When P solute at the Σ13(431)[-111] symmetric tilt grain boundary of fcc Cu (1.02 solute atoms per nm²) is calculated with RPBE (remark: the same calculation in r2SCAN missed its lab check), the minimum segregation energy over all sites, relative to the most stable bulk Cu site (negative if bound) is -0.77 eV.

We ran RPBE on interfacial diffusion of In at the Cu(111)/Ru(0001) coincidence interface (matched at 13:12 surface cells, rotated by 16.1°, Ru strained by -2.7% and -2.7%) (remark: the same calculation in r2SCAN missed its lab check; an idealized interface) and found that its segregation energy relative to the most stable site in bulk Cu (negative = favourable) is -0.37 eV.